Simulation summary

[r2SCAN+rVV10] (0001) surface of ruthenium with every fcc hollow occupied by one hydrogen atom, Ga atom (bonded to 3 Cl, and to Ru of the surface) of intact adsorbed GaCl3, surface concentration Γ = 0.99 nm⁻²: length of the shortest gallium–chlorine bond = 2.17 Å, maximum Ga–Cl bond length = 2.18 Å, adsorbate–surface Ga–Ru bond length = 2.74 Å, height relative to the topmost heavy atom of the surface before adsorption = 2.8 Å